Computed values

With PBEsol, we obtain for IrCu₇ intermetallic (P4/mmm) (uniaxially strained by +1.5% along [110], zero transverse strain) a density of states within about 0.2 eV of the Fermi level of 0.477 states/eV per atom, an energy relative to the unstrained cell of 2.207 meV/atom and a uniaxial stress, positive in tension of 4.110 GPa.